Formula, Symmetry, Case, Method, Remark, Result
aqueous cleavage of the As-O bond of As(OH)2-OAs(OH)2 (a cluster model of the native oxide of a III-V compound of As) by F⁻, -, "explicit solvation by 3 further H2O, 1 mol dm⁻³ etchant, by an associative mechanism", LC-ωPBE-D3(BJ)/SMD//B3LYP-D4, this method missed its lab check, "ΔG‡(25 °C, largest rise from reactants or any earlier minimum) 67.7 kJ/mol; log10(k_Eyring/s⁻¹) per bond at 25 °C with 1 mol/L etchant 0.9"
one Au atom on a free-standing trigonal-prismatic (1H) MoSe₂ monolayer with two adjacent Se top-bottom pairs missing, -, -, r2SCAN+rVV10, not checked against measurements, through-plane migration barrier across the sheet from the landing site 2.33 eV
gas-phase reaction Si(OH)(OtBu)3 → Si(OH)(OtBu)2 + OtBu, -, -, PBE0-D3(BJ), -, "d_reactant(Si-O), leaving ligand 1.624 Å; Wiberg-Mayer bond order to the leaving group (total) 0.79; relaxed bond stiffness (inverse compliance) of the bond being cleaved 487 N/m; sum of Bader atomic charges over the leaving ligand in the reactant -0.82 e; non-ZPE-corrected dissociation energy to fragments in their unrelaxed geometries 521 kJ/mol"
"O-precovered Ru(0001) (0.25 ML, hcp sites, 2×2)", -, "C atom (in C4H12N2Si; bonded to 3 H and N; C-N 1.48 Å; one of 2 alike) of reacted SiH2(NMe2)2 (split into C4H12N2Si (on O and Ru) and 2 × H (on Ru)), coverage 0.99 × 10¹⁴ cm⁻²", PBEsol ΔSCF on r2SCAN+rVV10 geometries, not checked against measurements; other products may be lower, "core-level C 1s binding-energy shift (relative to C bonded to 3 H and N in gaseous SiH2(NMe2)2, after adding the adsorbate-free surface's work function) -0.86 eV"
TiSi, Pnma, "C trapped at a vacancy of Ti, C next to 2 Si and 3 Ti", r²SCAN, -, "smallest ħω of the three localized C modes in a rigid host lattice 39 meV; C LVM energy (middle of 3 modes, fixed host) 87 meV; highest of the three localised-mode energies of carbon (frozen host) 90 meV"
gaseous Zr(NEt2)⁺, -, "triplet, rearranged, cation of: (diethylamido)zirconium", ωB97X-D3(BJ), -, E_ZPE 3.785 eV
free-standing (010) slab of polar orthorhombic (Pca21) HfO₂ with 6 cation layers, -, "ε_biaxial = +3%, bare slab, polar axis ∥ [001]", r2SCAN+rVV10, not checked against measurements; it may have no barrier to the lower form; only metastable, "interlayer spacing between cation layers 1 and 2 (numbered from the surface, averaged over both faces) 2.171 Å; interlayer spacing between cation layers 2 and 3 (numbered from the surface, averaged over both faces) 2.646 Å; interlayer spacing between cation layers 3 and 4 (numbered from the surface, averaged over both faces) 2.249 Å"
amorphous oxide with a metal composition of In:Ga:Zn = 1:3:6, -, "In atom (neighbours O at 2.02, 2.11, 2.11, 2.25, 2.27 and 2.37 Å; nearest metal Ga at 2.93 Å), undefected host, quenched structure no. 3", r2SCAN ΔSCF, not checked against measurements; a learned potential made the glass, In 3d XPS binding energy shift vs. the mean over In atoms in the defect-free film 0.01 eV
NH₃/Ir(211), -, periodic surface cell of 1.09 square nanometres, harmonic free energies on optB88-vdW//rev-vdW-DF2, "rough, and ignores reactions", coverage in equilibrium with 10 Pa of NH₃ at 200 °C 0.9 per nm²; coverage in equilibrium with 10 Pa of NH₃ at 300 °C 0.9 per nm²; coverage in equilibrium with 10 Pa of NH₃ at 400 °C 0.0 per nm²
α-cristobalite SiO2(101) with 4.9 single silanols per nm², -, "etch step (*CH2)(*O)2SiF + HF(g) + NH3(g) → (*CH2)(*O)SiF2 + *OH + NH3(g) (HF breaking the Si-O back bond, with NH3 as the proton's relay; CH2 in place of one of the site's O neighbours), 1.63 nm² cell", HSE06-D3(BJ)//r2SCAN+rVV10 with a ωB97M-V cluster correction, not checked against measurements, reaction energy ΔEr (free reactants → free products) 0.22 eV; reaction energy from separated reactants to adsorbed products -0.36 eV
α-Al₂O₃, -, "substitutional carbon on the oxygen site, charge state +3, C1 symmetry", r²SCAN, -, average distance between the defect C atom and 2 neighboring O atoms 1.436 Å; total spin magnetic moment 1 Bohr magnetons
3C-CSi, F4̄3m, "substitutional nitrogen on the carbon site complexed with a carbon vacancy, 3C polytype, charge 0, spin 1/2, about Cs symmetry, nucleus: C with 4 Si at 1.87 to 2.02 Å, 3.43 Å from the atom with the most spin, mean of 2 alike", HSE06, -, isotropic HFCC for ¹³C 41.4 MHz; b(¹³C) (where A∥ = a + 2b) 4.75 MHz; Voronoi atomic spin population ρ 0.050 electrons; l = 0 projected spin population in the atom's PAW sphere 0.006 electrons; Np↑ − Np↓ in the atom's PAW sphere 0.026 electrons